First-principles data

We ran r2SCAN+rVV10 on PaHI₆ in C2/m and found that its centroid of the occupied I 5p PDOS (E_VBM = 0) is -1.69 eV.

We ran r2SCAN meta-GGA on VCoNiZn in F-43m and found that its wavelength of the dip in reflectivity is 570 nm and its reflectance at the dip minimum is 54 %.